LaNaO6Ti2 [#123] by r2SCAN => average electron effective mass 0.66 mₑ